First-principles data

1. diamond cubic Si, Ga_Si-Fe_i associate, lowest-energy configuration for each charge state: HSE06 hybrid DFT relaxation volume in charge state +1 with the Fermi level at the valence band maximum 10.1 Å^3, ΔV_rel (q = +1, E_F = E_C) 7.3 Å^3, minimum dE_f/dε over defect orientations for biaxial tensile strain in the (001) plane, q = +1, E_F at the VBM -79 meV/%, biaxial strain coefficient of the defect formation energy ((001) plane, tensile positive), highest value over all orientations, charge state +1, Fermi energy at the valence-band edge -76 meV/%, strain sensitivity of the defect formation energy under [110] uniaxial tensile stress, signed minimum over orientations (q = +1, Fermi level at VBM) -45 meV/%, upper limit over orientations of the formation energy vs. tensile strain slope, uniaxial stress along [110], charge +1, Fermi energy at the valence band edge -25 meV/%
2. monoclinic ZrO2 [P21/c], La on Zr's site next to Y on Zr's site, in its lowest form at each charge: r2SCAN meta-GGA (remark: not checked against measurements) relaxation volume ΔV_rel of the 0 charge state 18.6 Å^3, strain derivative of the formation energy in charge state 0 under tensile biaxial strain in the (001) plane -307 meV/%, formation energy change per unit tensile strain under [100] uniaxial stress, defect charge 0 -62 meV/%